Simulation summary

ordered In0.75Ga0.25Te0.125Se0.875 (Cm), isolated sheet, 1 layer / HSE06+D3 (remark: doubtful) / ionization potential (IP): 6.26 eV
SrNiF4 (010) surface (Cmc21), 21.5 Å film / r²SCAN+rVV10 (remark: not the ground state) / ionization potential (IP): 6.07 eV
Ca5Pb3 (10-11) surface (P63/mcm), 10.4 Å film / DFT-r2SCAN / ionization potential (IP): 2.90 eV
TiSnS4 (110) surface (Imma), 10.0 Å film / DFT (LDA) / ionization potential (IP): 6.23 eV